DFT results

Crystal  Case  Theory  Remark  log10 of the per-bond transition state theory rate in s⁻¹ at 80 °C in 1 M etchant
NH$_{3}$-mediated Ge–Si bond hydrolysis in GeH$_{3}$–SiH$_{3}$ (SiGe cluster model) in water  adduct-free direct pathway, 1 M etchant, 3 added explicit waters  PBE0-D3(BJ)/SMD//B3LYP-D4  this method missed its lab check; the change with temperature is unreliable; rough, as its top isn't a saddle; ωB97M-V's barriers for Ge and SiGe are far above those from measured etch rates  -10.6